Simulation summary

compound & symmetry & theory & remark & highest zone-center phonon [cm⁻¹] \\
\hline
CuCaSr$_{2}$ & #99 & DFT-PBEsol & without LO-TO splitting & 163 \\
Nb$_{3}$NaO$_{8}$ & #15 & DFT-r2SCAN & without LO-TO splitting & 897 \\